Ti3SiC2 (P63/mmc), Be migration by the interstitial mechanism; r2SCAN meta-GGA; magnetic moment of Be (at the transition state) 0 μB; relaxation volume (at the transition state) 6.5 Å³; shortest Be-Si distance (at the transition state) 2.10 Å; shortest Be-Ti distance (at the transition state) 2.43 Å
intermediate of the gas-phase ligand exchange NbCp(CO)4 + AlCl3 → NbCl(CO)4 + AlCpCl2, singlet state, after bond formation but before bond cleavage; ωB97X-D3(BJ); Al-C distance (bond that the reaction forms) 2.00 Å; Al-C Mayer bond order (bond that the reaction forms) 1.06
a Ga vacancy near the interface of pseudomorphic Al0.5Ga0.5N on GaN(0001), 1.0 Å into the GaN from interface 1, the Ga face, (0001), of GaN against Al0.5Ga0.5N, at a site bonded to 4 N; HISS (remark: one site in one model; the same calculation in HSE06 missed its lab check); transition level above valence band of GaN (0/-1) 1.78 eV; transition level above valence band of GaN (-1/-2) 2.28 eV; transition level above valence band of GaN (-2/-3) 2.71 eV
Ge(100)-(2×1) with Cl-saturated dimers (1 Cl on each dimer Ge), recoil ejection of GeCl from the surface, kick 25° from the outward normal at a random open azimuth to the group GeCl as a whole, which has 3 Ge-Ge bonds to the surface and whose Ge lies 2.03 Å below the highest atom, 1.28 nm² cell at 0 K, one trajectory after a recoil of 6.356 eV, the departing fragment being the kicked atoms with any ligands that hung on them, less any that have broken away; r2SCAN molecular dynamics; rise of the departing fragment (at 18.79 fs) 0.56 Å; rise of the departing fragment (at 36.4 fs) 1.01 Å; rise of the departing fragment (at 61.09 fs) 1.52 Å; rise of the departing fragment (at 91.37 fs) 2.06 Å; rise of the departing fragment (at 122.53 fs) 2.55 Å; rise of the departing fragment (at 158.26 fs) 3.06 Å
monoclinic hafnia (#14), S substituting for O neighboring Sn substituting for Hf, charge +1, spin 1/2, on the O site with 3 Hf at a mean 2.08 Å, about C1 symmetry, nucleus: Sn with 5 O at 2.01 to 2.22 Å and 1 S at 2.33 Å, part of the defect, 2.33 Å from the atom with the most spin; r2SCAN on HSE06 geometries (remark: this charge is never the stable one); net spin on the atom (in its Voronoi cell) 0.001 electrons
interstitial O in the near-interface region of the SiO2/GaN(1-100) system, 0.5 Å into the amorphous SiO2 from interface 1, bonded to 2 Si at charge 0; HISS (remark: one site in one model; shallow levels aren't counted; the defect moves or rebonds away from this site); stable charge across the gap of GaN 0.00 e
non-crystalline In–Ga–Zn oxide with [In]:[Ga]:[Zn] = 1:4:1, metal atom (of those within 4 Å) whose 1s level changes most at an O vacancy (charge +2); LAK ΔSCF on r2SCAN geometries (remark: not checked against measurements; a learned potential made the glass; without the cell's charged background, about 0.2 eV higher per unit of positive charge; some sites include a lasting rearrangement of the glass); core-level In 3d binding-energy shift (relative to its element's mean in the defect-free film, mean over 5 sites where that is In) 0.28 eV; core-level In 3d binding-energy shift (relative to its element's mean in the defect-free film, lowest of 5 sites where that is In) -0.12 eV; core-level In 3d binding-energy shift (relative to its element's mean in the defect-free film, highest of 5 sites where that is In) 0.72 eV
tungsten(VI) oxide (#14), Zn substituting for W; DD-RSH-CAM (remark: this charge state isn't settled); distance from the Zn atom to its nearest neighbour, O (charge +2) 1.82 Å; displacement of the Zn atom from the lattice site (charge +2) 1.08 Å; distance from the Zn atom to its nearest neighbour, O (charge +1) 1.85 Å; displacement of the Zn atom from the lattice site (charge +1) 0.76 Å; distance from the Zn atom to its nearest neighbour, O (charge 0) 1.85 Å; displacement of the Zn atom from the lattice site (charge 0) 0.68 Å
TiN (Fm-3m), A step (close-packed, with a square microfacet) on the Ti-ended (111) surface, unreconstructed, one layer high, from the vicinal (113) surface with terraces 4.3 Å wide, second lowest-energy edge termination in PBEsol at midway chemical potentials, whose least coordinated atom is Ti with 3 neighbours, with 0.33 more N atoms per period than the crystal and its terraces would have; RPBE on rescaled PBEsol geometries (remark: such dipoles came out smaller than the few measured ones); step dipole moment per period (positive if it lowers the work function) 0.517 D
CoTi (#221), V_Co–C complex, C coordinated by 2 Co and 4 Ti, vacancy formation energy included, C from CH4 releasing H2, removed Co referenced to elemental Co; PBEsol on rescaled r2SCAN geometries (remark: not checked against measurements; run without spin, though r2SCAN and PBEsol would make the crystal ferromagnetic; a site further from the vacancy may bind it more); solution energy (without zero-point energy) 1.78 eV; solution energy (with zero-point energy from r2SCAN) 1.25 eV
the gas-phase protolysis Ta(CH3O)(CH3)3Cl + CH3OH → Ta(CH3O)2(CH3)3 + HCl; ωB97X-D3(BJ); Ta-O distance (new bond in the first product) 1.89 Å; Ta-O Mayer bond order (new bond in the first product) 1.11; Hirshfeld charge on the Ta in the first product 0.74 e; H-Cl distance (new bond in the second product) 1.28 Å; H-Cl Mayer bond order (new bond in the second product) 0.99
Mn at the Σ9 (114)[1-10] symmetric tilt grain boundary in fcc Cu, occupying Cu lattice sites, 0.92 solutes per nm²; r2SCAN meta-GGA (remark: a lower structure may exist); Bader charge of the Mn solute 0.76 e; magnetic moment of the Mn solute 4.06 μB